Simulation summary

DFT (r2SCAN) predicts that rhombohedral KRhF6 (space group R-3, no. 148) (pressurized to 5 GPa) (remark: without LO-TO splitting) has a highest phonon wavenumber at q = 0 (without LO–TO splitting) of 655 cm⁻¹.
DFT-PBEsol gives monoclinic ZrTi3Si4 (space group Cm, no. 8) (-2% uniaxial strain parallel to [100]) (remark: without LO-TO splitting) a highest phonon wavenumber at q = 0 (without LO–TO splitting) of 471 cm⁻¹.
hybrid DFT (HSE06) gives orthorhombic Pt5Al3 (space group Cmmm, no. 65) (remark: without LO-TO splitting) a highest phonon wavenumber at q = 0 (without LO–TO splitting) of 373 cm⁻¹.
DFT-PBEsol gives cubic KSrRhH6 (space group F-43m, no. 216) (remark: without LO-TO splitting) a highest phonon wavenumber at q = 0 (without LO–TO splitting) of 1882 cm⁻¹.
DFT-PBEsol gives tetragonal AuInAg2 (space group P4/mmm, no. 123) (remark: without LO-TO splitting) a highest phonon wavenumber at q = 0 (without LO–TO splitting) of 151 cm⁻¹.
MACE-MPA-0 (machine-learned potential) gives trigonal Pb3FeNb2O9 (space group P-3m1, no. 164) (lattice fixed to that of Ba3FeNb2O9) (remark: without LO-TO splitting) a highest phonon wavenumber at q = 0 (without LO–TO splitting) of 763 cm⁻¹.
DFT-PBEsol gives orthorhombic Si2CSn (space group Fmm2, no. 42) ((010)-plane biaxial strain: +3%) (remark: without LO-TO splitting) a highest phonon wavenumber at q = 0 (without LO–TO splitting) of 663 cm⁻¹.
DFT (r2SCAN) predicts that tetragonal MgCdTe2 (space group P-4m2, no. 115) (pressurized to 0.5 GPa) (remark: without LO-TO splitting) has a highest phonon wavenumber at q = 0 (without LO–TO splitting) of 261 cm⁻¹.